Relaxed structures from a DFT study of NH3 on Se's site in free-standing monolayer 2H-WSe2

They can include metastable forms and reference structures, such as a clean host or a free molecule. Learned potentials proposed many of the starting structures, and made any amorphous part.

A slab (H3NSe71W36, charge +1, net moment 1 μB), relaxed in HSE06:
111
Lattice="19.7233 0 0 -9.8616 17.0809 0 0 0 19" pbc="T T F"
Se -8.15 16.082 7.484
Se 8.145 16.068 7.49
Se 0.03 1.903 7.573
Se 3.261 1.932 7.624
Se 6.564 1.907 7.629
Se 9.861 1.902 7.632
Se 13.158 1.907 7.634
Se 16.45 1.94 7.624
Se -1.64 4.741 7.619
Se 1.647 4.745 7.622
Se 4.93 4.739 7.623
Se 8.217 4.737 7.623
Se 11.507 4.737 7.625
Se 14.794 4.742 7.625
Se -3.284 7.589 7.608
Se 0.002 7.597 7.605
Se 3.287 7.59 7.605
Se 6.572 7.577 7.606
Se 9.862 7.574 7.605
Se 13.153 7.579 7.607
Se -4.921 10.43 7.596
Se -1.64 10.443 7.603
Se 1.643 10.443 7.604
Se 4.922 10.427 7.594
Se 8.213 10.415 7.583
Se 11.514 10.416 7.582
Se -6.554 13.263 7.573
Se -3.279 13.291 7.6
Se 0.003 13.295 7.61
Se 3.283 13.292 7.603
Se 6.551 13.257 7.571
Se 9.866 13.254 7.554
Se -4.923 16.146 7.604
Se -1.64 16.143 7.62
Se 1.647 16.145 7.624
Se 4.925 16.147 7.609
W 9.876 16.943 9.067
W 3.259 0.009 9.244
W 6.573 11.376 9.246
W 9.865 11.37 9.232
W 13.149 11.379 9.247
W -8.212 14.227 9.209
W 8.212 14.204 9.208
W 6.571 0.005 9.28
W 9.863 0.004 9.289
W 13.16 0.006 9.287
W 16.453 -0.001 9.255
H 18.182 0.985 9.349
W 4.91 2.847 9.293
W 8.212 2.848 9.292
W 11.51 2.847 9.294
W -1.58 2.873 9.308
W 1.601 2.864 9.3
W 14.805 2.856 9.3
W -3.287 5.698 9.28
W -0.001 5.706 9.275
W 3.292 5.703 9.278
W 6.573 5.69 9.282
W 9.862 5.689 9.282
W 13.151 5.693 9.283
W -4.93 8.539 9.266
W -1.641 8.547 9.268
W 1.646 8.545 9.268
W 4.931 8.539 9.265
W 8.218 8.532 9.261
W 11.506 8.533 9.261
W -3.287 11.391 9.261
W 0.002 11.393 9.267
W 3.292 11.39 9.262
W -4.936 14.233 9.251
W -1.644 14.239 9.273
W 1.648 14.24 9.275
W 4.941 14.235 9.256
N 0.015 2.326 10.679
Se 3.237 1.887 10.939
Se 4.928 4.749 10.948
Se 8.216 4.748 10.949
Se 11.506 4.75 10.95
Se 1.654 4.78 10.943
Se -3.287 7.607 10.933
Se 0.002 7.608 10.934
Se 3.291 7.606 10.934
Se 6.576 7.597 10.932
Se 9.862 7.596 10.931
Se 13.148 7.6 10.933
Se -4.935 10.445 10.92
Se -1.645 10.447 10.928
Se 1.648 10.447 10.927
Se 4.937 10.44 10.921
Se 8.224 10.439 10.909
Se 11.503 10.439 10.911
Se -6.591 13.287 10.899
Se -3.298 13.29 10.924
Se 0.001 13.288 10.933
Se 3.301 13.287 10.926
Se 6.59 13.276 10.902
Se 9.868 13.276 10.872
Se -8.261 16.147 10.864
Se -4.959 16.132 10.913
Se -1.65 16.131 10.943
Se 1.651 16.131 10.946
Se 4.96 16.128 10.928
Se 8.267 16.093 10.879
H 0.001 1.373 11.028
Se 6.56 1.895 10.95
Se 9.859 1.899 10.954
Se 13.157 1.898 10.957
Se 16.462 1.907 10.967
Se -1.647 4.783 10.951
Se 14.794 4.758 10.952
H 0.02 2.902 11.516

A slab (H3NSe71W36), relaxed in HSE06:
111
Lattice="19.7233 0 0 -9.8616 17.0809 0 0 0 19" pbc="T T F"
Se 8.106 16.035 7.4
Se 3.288 7.603 7.538
Se 6.584 7.574 7.538
Se 9.881 7.567 7.548
Se 1.627 10.445 7.537
Se 4.916 10.426 7.513
Se 8.221 10.41 7.508
Se 11.524 10.413 7.528
Se 6.536 13.24 7.488
Se -6.561 13.28 7.525
Se 3.258 13.284 7.522
Se 9.871 13.254 7.489
Se -8.18 16.128 7.471
Se 4.891 16.131 7.521
Se 0.029 1.921 7.596
Se 3.251 1.949 7.611
Se 6.563 1.908 7.592
Se 9.872 1.903 7.585
Se 13.188 1.908 7.589
Se 16.531 1.93 7.64
Se -1.62 4.715 7.641
Se 4.942 4.737 7.57
Se 8.234 4.732 7.57
Se 11.532 4.73 7.582
Se 14.827 4.72 7.604
Se 1.651 4.764 7.592
Se -3.276 7.579 7.577
Se -0.005 7.598 7.564
Se 13.171 7.566 7.566
Se -4.924 10.431 7.552
Se -1.653 10.444 7.555
Se -3.296 13.3 7.557
Se -0.019 13.299 7.552
Se 1.628 16.146 7.563
Se -4.95 16.164 7.578
Se -1.659 16.15 7.575
W 9.728 16.938 9.022
W 8.19 14.191 9.127
W 3.246 0.031 9.227
W 6.56 0.009 9.244
W 9.855 0.002 9.238
W 8.222 2.849 9.244
W 11.527 2.839 9.248
W 3.317 5.732 9.22
W 6.588 5.695 9.221
W 9.877 5.686 9.228
W 13.171 5.682 9.247
W -4.925 8.542 9.226
W 4.939 8.547 9.19
W 8.228 8.532 9.192
W 11.517 8.529 9.208
W -1.64 8.556 9.229
W 1.648 8.558 9.209
W -6.577 11.39 9.197
W -3.294 11.398 9.216
W -0.007 11.398 9.209
W 3.283 11.389 9.185
W 6.569 11.365 9.165
W 9.862 11.368 9.165
W -4.951 14.241 9.212
W -1.656 14.245 9.224
W 1.635 14.235 9.207
W 4.916 14.218 9.17
W 11.499 14.235 9.154
W 6.578 17.001 9.168
W 3.287 17.076 9.223
W 14.835 2.828 9.27
W 1.626 2.922 9.308
W 4.92 2.859 9.258
W -3.273 5.703 9.264
W 0.018 5.734 9.256
W -1.508 2.86 9.357
H 18.935 1.093 9.977
N 0.131 2.52 10.817
Se 4.936 10.445 10.844
Se 8.22 10.439 10.835
Se 6.57 13.26 10.817
Se 9.849 13.275 10.802
Se 8.198 16.054 10.813
Se -8.335 16.165 10.792
Se 16.511 1.827 10.905
Se 3.259 1.907 10.922
Se 6.572 1.904 10.91
Se 9.87 1.895 10.903
Se 13.172 1.875 10.908
Se 11.517 4.742 10.902
Se 14.811 4.733 10.922
Se -1.636 4.814 10.941
Se 4.949 4.771 10.897
Se 8.228 4.754 10.894
Se 1.713 4.865 10.911
Se -3.284 7.622 10.902
Se 0.013 7.641 10.898
Se 3.31 7.637 10.869
Se 6.584 7.607 10.861
Se 9.867 7.598 10.87
Se 13.153 7.597 10.889
Se 11.497 10.442 10.85
Se -4.943 10.454 10.873
Se -1.647 10.462 10.88
Se 1.649 10.458 10.863
Se -6.612 13.299 10.852
Se -3.308 13.296 10.878
Se -0.004 13.291 10.875
Se 3.291 13.279 10.851
Se -4.973 16.137 10.882
Se -1.655 16.132 10.898
Se 1.645 16.121 10.884
Se 4.938 16.096 10.852
H 0.172 1.591 11.211
H 0.164 3.165 11.6

A slab (H3NSe71W36), relaxed in HSE06:
111
Lattice="19.7233 0 0 -9.8616 17.0809 0 0 0 19" pbc="T T F"
Se -3.282 7.594 7.548
Se 6.565 7.563 7.55
Se 9.859 7.559 7.543
Se 13.154 7.564 7.544
Se -4.914 10.428 7.522
Se 4.917 10.429 7.53
Se 8.206 10.406 7.51
Se 11.514 10.405 7.506
Se -1.636 10.452 7.54
Se 1.642 10.451 7.544
Se -6.535 13.253 7.5
Se -3.273 13.301 7.541
Se 3.28 13.303 7.547
Se 6.541 13.259 7.508
Se 9.86 13.251 7.49
Se -8.126 16.073 7.452
Se 8.136 16.087 7.462
Se 6.541 1.909 7.61
Se 9.86 1.903 7.6
Se 13.178 1.908 7.609
Se -1.637 4.746 7.623
Se 1.634 4.737 7.632
Se 4.915 4.72 7.601
Se 8.208 4.725 7.582
Se 11.508 4.725 7.58
Se 14.802 4.722 7.594
Se 0.002 7.602 7.564
Se 3.281 7.59 7.556
Se 0.004 13.308 7.557
Se -4.929 16.159 7.577
Se -1.645 16.155 7.582
Se 1.65 16.155 7.584
Se 4.938 16.163 7.586
Se -0.003 1.875 7.713
Se 3.206 1.943 7.656
Se 16.509 1.944 7.65
W -8.189 14.19 9.143
W 8.196 14.199 9.149
W 9.881 16.839 9.09
W -3.302 5.732 9.241
W 6.57 5.688 9.24
W 9.86 5.684 9.23
W 13.149 5.69 9.234
W -4.933 8.546 9.197
W 4.931 8.545 9.205
W 8.215 8.527 9.194
W 11.506 8.527 9.19
W -1.646 8.565 9.212
W 1.646 8.564 9.217
W -3.286 11.396 9.195
W 0.001 11.403 9.208
W 3.289 11.397 9.201
W 6.572 11.372 9.177
W 9.862 11.357 9.156
W 13.154 11.368 9.17
W -4.931 14.223 9.197
W -1.644 14.243 9.222
W 1.648 14.244 9.225
W 4.937 14.227 9.205
W -6.609 17.064 9.233
W 6.615 17.078 9.241
W 6.57 0.004 9.252
W 9.863 0.002 9.252
W 13.156 0.007 9.256
W 4.895 2.839 9.288
W 8.206 2.845 9.26
W 11.514 2.846 9.259
W 14.823 2.844 9.284
W -0.003 5.745 9.264
W 3.296 5.727 9.25
W -1.596 2.927 9.359
W 1.58 2.916 9.367
H 0.097 0.771 10.332
N -0.02 2.598 10.833
Se -4.937 10.446 10.85
Se 8.224 10.434 10.836
Se 11.502 10.433 10.833
Se -6.58 13.253 10.836
Se 6.587 13.261 10.843
Se 9.865 13.253 10.798
Se -8.227 16.037 10.837
Se 8.25 16.059 10.837
Se 3.224 1.87 10.947
Se 6.561 1.891 10.929
Se 9.861 1.898 10.917
Se 13.16 1.896 10.928
Se 16.492 1.883 10.948
Se 4.931 4.76 10.92
Se 8.217 4.752 10.906
Se 11.504 4.754 10.904
Se 14.788 4.766 10.914
Se -1.694 4.884 10.939
Se 1.681 4.875 10.945
Se -3.302 7.644 10.88
Se 3.298 7.641 10.887
Se 6.577 7.605 10.874
Se 9.862 7.599 10.865
Se 13.145 7.606 10.868
Se -0.002 7.657 10.896
Se 4.939 10.448 10.856
Se -1.649 10.464 10.867
Se 1.649 10.465 10.871
Se -3.296 13.283 10.867
Se 0.001 13.29 10.88
Se 3.299 13.286 10.873
Se -4.951 16.109 10.881
Se -1.647 16.124 10.905
Se 1.649 16.126 10.907
Se 4.957 16.115 10.887
H -0.048 1.735 11.355
H -0.019 3.315 11.548

A slab (H3NSe71W36, charge -1, net moment 1 μB), relaxed in r2SCAN+rVV10:
111
Lattice="19.7951 0 0 -9.8975 17.143 0 0 0 19" pbc="T T F"
Se 0.001 1.905 7.055
Se 16.482 1.914 7.094
Se -1.648 4.794 7.123
Se -8.219 16.176 7.123
Se 4.944 16.188 7.145
Se 8.25 16.174 7.094
Se 6.574 1.909 7.204
Se 9.887 1.907 7.19
Se 13.19 1.908 7.161
Se 4.948 4.761 7.216
Se 8.24 4.759 7.207
Se 11.541 4.762 7.184
Se 14.841 4.768 7.16
Se -3.298 7.625 7.174
Se 0.014 7.601 7.189
Se 3.291 7.595 7.203
Se 6.593 7.613 7.206
Se 9.893 7.616 7.191
Se 13.196 7.622 7.18
Se -4.947 10.477 7.18
Se -1.646 10.473 7.182
Se 1.651 10.466 7.193
Se 4.946 10.466 7.19
Se 8.245 10.47 7.184
Se 11.549 10.473 7.18
Se -6.592 13.331 7.174
Se -3.3 13.338 7.182
Se -0.002 13.332 7.181
Se 3.295 13.327 7.174
Se 6.598 13.326 7.161
Se 9.9 13.325 7.16
Se -4.957 16.212 7.189
Se -1.658 16.197 7.193
Se 1.642 16.19 7.174
Se 3.19 1.97 7.321
Se 1.652 4.635 7.321
W 0.021 0.031 8.701
W -1.612 2.859 8.7
W 9.9 0 8.849
W 13.204 0.002 8.822
W 16.52 0.014 8.77
W 11.554 2.853 8.843
W 14.86 2.855 8.806
W 13.2 5.713 8.838
W 16.497 5.706 8.82
W -4.946 8.571 8.843
W -1.644 8.566 8.844
W 11.548 8.572 8.848
W -6.597 11.431 8.843
W -3.299 11.429 8.845
W -0.001 11.429 8.848
W 3.301 11.431 8.849
W 6.599 11.436 8.843
W 9.898 11.431 8.838
W -4.951 14.293 8.844
W -1.649 14.285 8.848
W 1.651 14.287 8.84
W 4.954 14.291 8.822
W 8.253 14.299 8.806
W 11.541 14.29 8.82
W 6.589 0.002 8.864
W 8.243 2.848 8.866
W 4.975 2.888 8.896
W -0.027 5.704 8.854
W 3.339 5.722 8.896
W 6.596 5.713 8.877
W 9.901 5.714 8.858
W 1.647 8.562 8.863
W 4.939 8.571 8.865
W 8.249 8.574 8.857
W -6.621 17.125 8.855
W 1.371 2.696 9.034
Se 16.591 1.908 10.429
Se 8.3 16.272 10.429
Se 3.298 1.892 10.538
Se 6.607 1.893 10.547
Se 9.911 1.901 10.516
Se 13.23 1.901 10.49
Se -1.649 4.699 10.476
Se 14.857 4.745 10.485
Se 1.638 4.768 10.537
Se 8.259 4.759 10.529
Se 11.56 4.756 10.51
Se -3.295 7.601 10.5
Se -0.011 7.607 10.519
Se 3.294 7.632 10.547
Se 6.602 7.63 10.529
Se 9.903 7.622 10.519
Se 13.202 7.615 10.507
Se -4.948 10.476 10.508
Se -1.651 10.472 10.508
Se 1.649 10.481 10.515
Se 4.953 10.489 10.516
Se 8.25 10.49 10.51
Se 11.547 10.483 10.507
Se -6.611 13.345 10.5
Se -3.303 13.334 10.509
Se 0.005 13.336 10.51
Se 3.311 13.347 10.501
Se 6.612 13.363 10.49
Se 9.889 13.35 10.485
Se -8.301 16.221 10.476
Se -4.965 16.187 10.52
Se -1.646 16.187 10.515
Se 1.667 16.194 10.501
Se 4.987 16.212 10.463
Se 4.963 4.77 10.567
N 0.469 2.172 11.191
H 0.398 1.163 11.31
H -0.474 2.542 11.283
H 1.044 2.548 11.945

A slab (H3NSe71W36, charge -1, net moment 1 μB), relaxed in r2SCAN+rVV10:
111
Lattice="19.7951 0 0 -9.8975 17.143 0 0 0 19" pbc="T T F"
Se 8.142 16.106 7.339
Se 0.041 1.891 7.429
Se 6.562 13.295 7.438
Se 9.907 13.304 7.431
Se -8.193 16.174 7.401
Se 6.59 1.91 7.537
Se 9.905 1.908 7.536
Se 13.225 1.912 7.528
Se 8.261 4.747 7.524
Se 11.564 4.746 7.535
Se 4.962 4.75 7.518
Se -3.288 7.609 7.52
Se -0.006 7.613 7.517
Se 3.293 7.62 7.491
Se 6.605 7.601 7.492
Se 9.913 7.596 7.5
Se 13.213 7.596 7.52
Se -4.941 10.466 7.503
Se -1.656 10.477 7.509
Se 1.633 10.478 7.49
Se 4.933 10.462 7.467
Se 8.25 10.45 7.46
Se 11.565 10.453 7.478
Se -6.58 13.323 7.472
Se -3.303 13.344 7.506
Se -0.017 13.343 7.501
Se 3.272 13.333 7.473
Se -4.958 16.218 7.517
Se -1.662 16.205 7.525
Se 1.636 16.203 7.516
Se 4.911 16.199 7.464
Se 3.256 1.964 7.571
Se 16.607 1.971 7.618
Se -1.637 4.724 7.604
Se 14.863 4.744 7.551
Se 1.649 4.761 7.553
W 9.792 17.019 8.941
W 4.951 8.574 9.145
W 8.257 8.566 9.147
W -6.6 11.431 9.149
W 3.296 11.43 9.14
W 6.593 11.41 9.118
W 9.898 11.415 9.116
W 4.936 14.28 9.121
W 8.229 14.253 9.072
W 11.544 14.288 9.099
W 6.605 17.067 9.11
W 3.267 0.02 9.164
W 6.585 0.005 9.195
W 9.89 0 9.191
W 13.2 -0.001 9.175
W 11.566 2.841 9.203
W 4.958 2.873 9.211
W 8.249 2.851 9.199
W 14.839 2.857 9.224
W 0.014 5.748 9.214
W 3.34 5.742 9.175
W 6.608 5.712 9.177
W 9.907 5.707 9.184
W 13.208 5.704 9.201
W 16.472 5.74 9.214
W -4.937 8.571 9.18
W -1.647 8.58 9.184
W 1.65 8.584 9.165
W 11.554 8.565 9.163
W -3.306 11.438 9.169
W -0.005 11.438 9.164
W -4.964 14.294 9.161
W -1.658 14.292 9.176
W 1.641 14.284 9.161
W -1.359 2.832 9.306
W 1.543 2.879 9.256
H 19.037 1.126 9.889
Se 8.246 16.138 10.747
Se -8.357 16.233 10.731
Se 16.606 1.869 10.824
Se 6.606 7.634 10.818
Se 9.9 7.627 10.829
Se 13.197 7.627 10.845
Se 3.315 7.653 10.827
Se -4.96 10.49 10.829
Se -1.653 10.495 10.835
Se 1.656 10.494 10.82
Se 4.954 10.483 10.799
Se 8.25 10.483 10.791
Se 11.537 10.485 10.806
Se -3.319 13.343 10.832
Se -0.002 13.337 10.833
Se 3.308 13.331 10.805
Se 6.6 13.32 10.767
Se 9.887 13.332 10.753
Se -6.634 13.35 10.803
Se -4.992 16.195 10.834
Se 1.654 16.179 10.837
Se 4.968 16.168 10.805
Se 3.251 1.917 10.854
Se 6.596 1.901 10.87
Se 9.903 1.899 10.862
Se 13.211 1.877 10.878
N 0.145 2.504 10.878
Se -1.656 4.818 10.887
Se 4.968 4.782 10.858
Se 8.255 4.767 10.851
Se 11.55 4.757 10.859
Se 14.85 4.757 10.881
Se 1.715 4.862 10.863
Se -3.295 7.647 10.867
Se 0.012 7.657 10.858
Se -1.661 16.187 10.853
H 0.18 1.57 11.269
H 0.182 3.155 11.661

A slab (H3NSe71W36, charge -1, net moment 1 μB), relaxed in r2SCAN+rVV10:
111
Lattice="19.7951 0 0 -9.8975 17.143 0 0 0 19" pbc="T T F"
Se -8.135 16.123 7.434
Se 8.237 10.441 7.516
Se 11.556 10.442 7.513
Se -4.928 10.469 7.523
Se -1.641 10.499 7.542
Se 1.647 10.496 7.546
Se 4.931 10.462 7.537
Se -6.551 13.295 7.505
Se 6.558 13.295 7.515
Se 9.901 13.299 7.51
Se -3.282 13.354 7.547
Se 8.158 16.125 7.47
Se 6.56 1.916 7.62
Se 9.896 1.912 7.611
Se 13.233 1.918 7.619
Se 4.926 4.735 7.612
Se 8.236 4.739 7.591
Se 11.554 4.741 7.59
Se 14.862 4.744 7.603
Se -1.644 4.813 7.584
Se 1.63 4.762 7.63
Se -3.295 7.634 7.552
Se 0.002 7.644 7.568
Se 3.289 7.617 7.56
Se 6.586 7.587 7.558
Se 9.894 7.583 7.552
Se 13.205 7.592 7.551
Se 0.003 13.361 7.564
Se 3.29 13.351 7.555
Se -4.948 16.218 7.593
Se -1.651 16.217 7.589
Se 1.654 16.217 7.594
Se 4.947 16.213 7.589
Se 3.205 1.943 7.664
Se 16.582 1.942 7.673
Se -0.034 1.821 7.8
W 9.941 16.76 9.125
W 9.895 5.699 9.241
W 13.203 5.711 9.245
W -3.298 5.766 9.248
W -4.948 8.587 9.205
W -1.654 8.61 9.218
W 1.653 8.607 9.223
W 4.944 8.571 9.214
W 8.243 8.557 9.204
W 11.549 8.557 9.2
W -3.296 11.441 9.203
W 0.002 11.447 9.216
W 3.296 11.438 9.21
W 6.593 11.402 9.188
W 9.898 11.389 9.166
W 13.21 11.402 9.179
W 8.204 14.243 9.164
W -8.189 14.252 9.156
W -4.946 14.269 9.209
W -1.649 14.3 9.233
W 1.652 14.297 9.236
W 4.951 14.276 9.216
W 6.597 0.005 9.265
W 9.895 0.004 9.264
W 13.206 0.006 9.267
W 4.904 2.845 9.299
W 8.233 2.855 9.273
W 11.559 2.856 9.271
W 14.882 2.859 9.294
W 3.295 5.749 9.259
W 6.59 5.704 9.251
W -0.016 5.777 9.268
W -6.644 17.118 9.25
W 6.631 17.099 9.252
W 1.586 2.944 9.367
W -1.618 3.051 9.357
H 0.091 0.666 10.344
N -0.044 2.602 10.782
Se 11.546 10.468 10.845
Se 9.906 13.296 10.805
Se 6.578 1.899 10.944
Se 9.897 1.906 10.931
Se 13.218 1.906 10.942
Se 16.58 1.884 10.938
Se 4.938 4.776 10.93
Se 8.244 4.768 10.92
Se 11.551 4.771 10.917
Se 14.853 4.787 10.925
Se 6.598 7.629 10.886
Se 9.898 7.624 10.876
Se 13.198 7.635 10.879
Se -3.314 7.684 10.889
Se -0.001 7.698 10.901
Se 3.304 7.669 10.898
Se -4.949 10.486 10.863
Se -1.654 10.509 10.879
Se 1.653 10.507 10.884
Se 4.951 10.48 10.867
Se 8.254 10.468 10.851
Se -6.593 13.289 10.852
Se -3.304 13.333 10.881
Se 0 13.34 10.892
Se 3.308 13.333 10.885
Se 6.601 13.293 10.862
Se -8.221 16.064 10.897
Se 8.248 16.089 10.873
Se -4.967 16.167 10.894
Se -1.653 16.184 10.922
Se 1.654 16.187 10.919
Se 4.964 16.168 10.907
Se 3.212 1.878 10.959
Se 1.672 4.897 10.959
Se -1.695 4.95 10.987
H -0.108 1.68 11.194
H -0.028 3.244 11.566

A slab (H3NSe71W36, charge -1, net moment 1 μB), relaxed in HSE06:
111
Lattice="19.7233 0 0 -9.8616 17.0809 0 0 0 19" pbc="T T F"
Se 0.004 1.899 7.071
Se 16.42 1.904 7.091
Se -1.641 4.777 7.121
Se -8.188 16.116 7.12
Se 4.924 16.127 7.138
Se 8.215 16.113 7.09
Se 6.548 1.903 7.198
Se 9.851 1.899 7.181
Se 13.141 1.9 7.154
Se 4.931 4.744 7.208
Se 8.21 4.742 7.197
Se 11.498 4.744 7.174
Se 14.786 4.749 7.153
Se -3.287 7.597 7.167
Se 0.013 7.572 7.183
Se 3.279 7.565 7.198
Se 6.568 7.585 7.197
Se 9.857 7.588 7.182
Se 13.147 7.593 7.171
Se -4.93 10.438 7.172
Se -1.641 10.434 7.174
Se 1.643 10.425 7.185
Se 4.927 10.426 7.181
Se 8.214 10.431 7.174
Se 11.506 10.435 7.171
Se -6.569 13.282 7.167
Se -3.289 13.288 7.174
Se -0.004 13.282 7.173
Se 3.282 13.277 7.166
Se 6.572 13.276 7.153
Se 9.864 13.276 7.153
Se -1.654 16.137 7.185
Se 1.634 16.13 7.166
Se -4.941 16.151 7.183
Se 3.175 1.963 7.318
Se 1.645 4.614 7.317
W 0.016 0.02 8.696
W -1.616 2.85 8.697
W 9.863 -0.001 8.837
W 13.153 0 8.811
W 16.454 0.009 8.763
W 11.51 2.842 8.831
W 14.803 2.843 8.797
W -0.025 5.685 8.848
W 9.865 5.693 8.845
W 13.15 5.692 8.826
W 16.434 5.686 8.81
W -4.93 8.54 8.831
W -1.64 8.535 8.834
W 8.219 8.542 8.845
W 11.505 8.54 8.836
W -6.574 11.388 8.832
W -3.288 11.386 8.833
W -0.002 11.386 8.837
W 3.288 11.387 8.837
W 6.574 11.392 8.831
W 9.861 11.388 8.826
W -4.933 14.239 8.833
W -1.645 14.232 8.837
W 1.644 14.233 8.828
W 4.934 14.236 8.811
W 8.221 14.243 8.796
W 11.498 14.236 8.81
W -6.594 17.062 8.848
W 6.564 0.001 8.853
W 8.214 2.838 8.853
W 4.956 2.88 8.887
W 3.329 5.697 8.887
W 6.574 5.693 8.865
W 1.64 8.53 8.853
W 4.922 8.54 8.854
W 1.385 2.698 9.032
Se 16.522 1.898 10.42
Se 8.261 16.203 10.42
Se 3.295 1.881 10.528
Se 6.584 1.887 10.531
Se 9.874 1.893 10.5
Se 13.178 1.894 10.475
Se -1.649 4.687 10.465
Se 8.231 4.741 10.513
Se 11.517 4.739 10.494
Se 14.8 4.728 10.472
Se 1.634 4.759 10.529
Se -3.286 7.574 10.485
Se -0.013 7.582 10.507
Se 3.283 7.604 10.531
Se 6.579 7.603 10.513
Se 9.867 7.594 10.503
Se 13.153 7.587 10.492
Se -4.932 10.437 10.493
Se -1.646 10.434 10.494
Se 1.642 10.442 10.5
Se 4.934 10.45 10.5
Se 11.504 10.443 10.492
Se 8.219 10.45 10.494
Se -6.588 13.294 10.485
Se -3.292 13.284 10.494
Se 0.003 13.286 10.495
Se 3.297 13.296 10.486
Se 6.586 13.311 10.475
Se 9.852 13.298 10.471
Se -4.945 16.125 10.507
Se -1.641 16.128 10.5
Se 1.659 16.134 10.485
Se 4.963 16.15 10.45
Se -8.271 16.157 10.464
Se 4.95 4.755 10.554
N 0.484 2.179 11.172
H 0.331 1.178 11.254
H -0.425 2.62 11.281
H 1.092 2.484 11.929

A slab (H3NSe71W36, charge -2), relaxed in r2SCAN+rVV10:
111
Lattice="19.7951 0 0 -9.8975 17.143 0 0 0 19" pbc="T T F"
Se -0.021 1.895 7.075
Se -8.206 16.146 7.149
Se 13.19 1.908 7.224
Se 16.486 1.927 7.161
Se -1.667 4.818 7.156
Se 14.834 4.773 7.224
Se -3.301 7.632 7.241
Se -1.644 10.475 7.249
Se -6.588 13.325 7.241
Se -3.295 13.336 7.247
Se 0.003 13.333 7.25
Se 3.299 13.33 7.243
Se 6.598 13.325 7.223
Se 9.902 13.319 7.224
Se -4.951 16.21 7.249
Se 1.648 16.191 7.241
Se 4.953 16.193 7.211
Se 8.263 16.175 7.163
Se 6.581 1.9 7.254
Se 9.889 1.906 7.26
Se 4.933 4.755 7.293
Se 8.233 4.756 7.278
Se 11.536 4.762 7.254
Se 0.017 7.602 7.254
Se 3.285 7.605 7.259
Se 6.585 7.61 7.279
Se 9.888 7.614 7.265
Se 13.192 7.624 7.25
Se -4.947 10.478 7.251
Se 1.652 10.471 7.261
Se 4.945 10.467 7.262
Se 8.242 10.468 7.256
Se 11.548 10.471 7.25
Se -1.65 16.193 7.258
Se 3.178 1.974 7.398
Se 1.649 4.622 7.399
W 0.097 0.022 8.743
W -1.59 2.922 8.746
W 16.528 0.023 8.829
W 6.599 0.004 8.925
W 13.209 0.005 8.889
W 8.237 2.838 8.933
W 11.557 2.851 8.912
W 14.854 2.859 8.865
W -3.299 5.711 8.883
W -0.06 5.696 8.907
W 6.587 5.708 8.946
W 9.896 5.71 8.928
W 13.195 5.716 8.907
W -4.948 8.572 8.913
W -1.643 8.569 8.909
W 1.653 8.568 8.93
W 4.927 8.571 8.936
W 8.243 8.572 8.929
W 11.546 8.571 8.92
W -6.598 11.43 8.913
W -3.295 11.43 8.913
W 0.001 11.431 8.917
W 3.301 11.436 8.918
W 6.598 11.441 8.912
W 9.898 11.428 8.907
W -8.25 14.293 8.882
W -4.945 14.291 8.907
W -1.646 14.284 8.915
W 1.656 14.289 8.909
W 4.96 14.295 8.889
W 8.254 14.291 8.864
W -6.642 17.094 8.901
W 0.009 17.14 8.916
W 4.993 2.86 8.951
W 3.321 5.747 8.956
W 1.252 2.63 9.113
Se 16.614 1.935 10.47
Se 14.855 4.746 10.548
Se 9.89 13.353 10.547
Se 5 16.221 10.526
Se 8.33 16.278 10.465
Se 3.269 1.888 10.575
Se 6.607 1.883 10.621
Se 9.912 1.899 10.581
Se 13.236 1.902 10.558
Se -1.655 4.708 10.557
Se 1.623 4.738 10.588
Se 4.94 4.755 10.614
Se 8.25 4.752 10.596
Se 11.557 4.754 10.578
Se -3.294 7.603 10.565
Se -0.011 7.596 10.576
Se 3.286 7.635 10.624
Se 6.592 7.625 10.597
Se 9.898 7.619 10.588
Se 13.201 7.615 10.577
Se -4.947 10.478 10.575
Se -1.648 10.471 10.576
Se 1.649 10.484 10.584
Se 4.952 10.491 10.583
Se 8.247 10.49 10.579
Se 11.546 10.483 10.578
Se -6.609 13.349 10.564
Se -3.302 13.336 10.575
Se 0.008 13.338 10.577
Se 3.317 13.352 10.569
Se 6.616 13.369 10.558
Se -8.296 16.224 10.559
Se -4.971 16.192 10.572
Se -1.643 16.186 10.581
Se 1.674 16.196 10.569
H -0.285 1.364 11.249
N 0.365 2.145 11.282
H -0.133 2.946 11.664
H 1.119 1.904 11.925
